TiFeNi6 in Fm-3m / r2SCAN meta-GGA / formation energy: -0.25 eV/atom